DFT results

dimagnesium diborate (space group P-1)
functional: r2SCAN
mean linear thermal expansion coefficient at 300 K within the full quasi-harmonic approximation (r2SCAN): 8.9 ppm/K
fraction of the positive contribution to thermal expansion canceled by modes with negative Grüneisen parameters at 300 K (r2SCAN): 0.00 %
lowest linear thermal expansion coefficient in any direction at 300 K (r2SCAN): 1.1 ppm/K
largest principal thermal expansion coefficient at 300 K calculated with r2SCAN: 19.2 ppm/K
thermal expansion coefficient along the axis of lowest expansion at 300 K calculated with r2SCAN: 1.1 ppm/K